Cs2Hg3Ti2S8 (P-1) / r²SCAN+rVV10 / d_NN(Ti–S) 2.26 Å / d_NN(Hg–S) 2.35 Å / d_NN(Cs–S) 3.59 Å
Sr6Au3Zn (P2_1/m) / r2SCAN / d_NN(Au–Zn) 2.81 Å / smallest gold–gold separation d_min 2.98 Å / d_NN(Sr–Au) 3.11 Å
MnNi5Rh2 (Pbam) / r2SCAN / d_NN(Ni–Rh) 2.52 Å / smallest nickel–nickel separation d_min 2.55 Å / d_NN(Mn–Ni) 2.56 Å
MgRu2Sb (Fm-3m) / r2SCAN / d_NN(Mg–Ru) 2.71 Å / d_NN(Ru–Sb) 2.71 Å
BaZnVF7 (P2_1/c) / r²SCAN+U / d_NN(V–F) 1.87 Å / d_NN(Zn–F) 1.91 Å / d_NN(Ba–F) 2.64 Å
Ba2SrPd9 (R-3m) / r2SCAN / smallest palladium–palladium separation d_min 2.71 Å / d_NN(Ba–Pd) 3.19 Å / d_NN(Sr–Pd) 3.19 Å
TlBaTaS4 (Pnma) / r²SCAN+rVV10 / d_NN(Ta–S) 2.25 Å / d_NN(Ba–S) 3.18 Å / d_NN(Tl–S) 3.25 Å
La3Cu2In7 (R-3m) / r2SCAN / d_NN(Cu–In) 2.68 Å / smallest indium–indium separation d_min 2.97 Å / d_NN(La–Cu) 3.51 Å / d_NN(La–In) 3.54 Å
Li2PaPuCl8 (P-1) / r²SCAN+U / d_NN(Li–Cl) 2.34 Å / d_NN(Pa–Cl) 2.65 Å / d_NN(Pu–Cl) 2.79 Å
Li7AmO6 (R3) / r2SCAN / d_NN(Li–O) 1.86 Å / d_NN(Am–O) 2.12 Å
CuZnTi(PO4)3 (R3c) / r2SCAN / d_NN(P–O) 1.51 Å / d_NN(Ti–O) 1.86 Å / d_NN(Cu–O) 1.91 Å / d_NN(Zn–O) 2.10 Å
Hf10CuSb5 (I422) / r2SCAN / d_NN(Cu–Sb) 2.77 Å / smallest hafnium–hafnium separation d_min 2.77 Å / d_NN(Hf–Cu) 2.86 Å / d_NN(Hf–Sb) 2.90 Å
CsHgNpTe3 (Cmcm) / r²SCAN+rVV10 / d_NN(Hg–Te) 2.79 Å / d_NN(Np–Te) 3.18 Å / d_NN(Cs–Te) 3.81 Å
RbBaMnS4 (P2_1/m) / r²SCAN+rVV10 / d_NN(Mn–S) 2.09 Å / d_NN(Ba–S) 3.13 Å / d_NN(Rb–S) 3.40 Å
Tl6O2Se (P31m) / r²SCAN+rVV10 / d_NN(Tl–O) 2.52 Å / d_NN(Tl–Se) 2.90 Å
Pd9CuBi2 (P4/mmm) / r2SCAN / d_NN(Pd–Cu) 2.71 Å / smallest palladium–palladium separation d_min 2.71 Å / d_NN(Pd–Bi) 2.83 Å
Sr4CrRuO8 (Cmmm) / r²SCAN+U / d_NN(Ru–O) 1.92 Å / d_NN(Cr–O) 1.93 Å / d_NN(Sr–O) 2.44 Å
Cd3ZnF8 (Pm-3m) / r2SCAN / d_NN(Zn–F) 2.22 Å / d_NN(Cd–F) 2.32 Å
Ca6BiO8 (Fm-3m) / r2SCAN / d_NN(Bi–O) 2.24 Å / d_NN(Ca–O) 2.41 Å
Ti2Co3Sn2 (R3m) / r2SCAN / d_NN(Co–Sn) 2.54 Å / d_NN(Ti–Co) 2.55 Å
Fe3Rh2 (P4/mmm) / r2SCAN / smallest iron–iron separation d_min 2.51 Å / d_NN(Fe–Rh) 2.57 Å
CrSi2 (Fddd) / r2SCAN / d_NN(Cr–Si) 2.45 Å
Fe2PdO5 (C2/c) / r²SCAN+U / d_NN(Fe–O) 1.89 Å / d_NN(Pd–O) 1.98 Å
K2CuPd3F12 (C2/m) / r²SCAN+U / d_NN(Cu–F) 1.89 Å / d_NN(Pd–F) 1.92 Å / d_NN(K–F) 2.73 Å
Sc5Sn3 (I4/mcm) / r2SCAN / smallest scandium–scandium separation d_min 2.92 Å / smallest tin–tin separation d_min 2.92 Å / d_NN(Sc–Sn) 2.96 Å
Ti3Ni3Ge2Si (P-62m) / r2SCAN / d_NN(Ni–Si) 2.36 Å / d_NN(Ni–Ge) 2.39 Å / d_NN(Ti–Si) 2.58 Å
Sr4Pt (Pm-3m) / r2SCAN / d_NN(Sr–Pt) 3.03 Å / smallest strontium–strontium separation d_min 4.28 Å
NiAl2TeO6 (C2/c) / r²SCAN+U / d_NN(Al–O) 1.73 Å / d_NN(Te–O) 1.99 Å / d_NN(Ni–O) 2.02 Å
YScZn2 (Fm-3m) / r2SCAN / d_NN(Sc–Zn) 2.99 Å / d_NN(Y–Zn) 2.99 Å
La6Co2Sn (Immm) / r2SCAN / d_NN(La–Co) 2.46 Å / d_NN(Co–Sn) 2.87 Å / d_NN(La–Sn) 3.20 Å
CsTlMgBr4 (P2_1/m) / r²SCAN+rVV10 / d_NN(Mg–Br) 2.46 Å / d_NN(Tl–Br) 3.29 Å / d_NN(Cs–Br) 3.51 Å
Y2Pt5Zn5 (Pmmm) / r2SCAN / smallest zinc–zinc separation d_min 2.59 Å / d_NN(Pt–Zn) 2.60 Å / d_NN(Y–Pt) 2.94 Å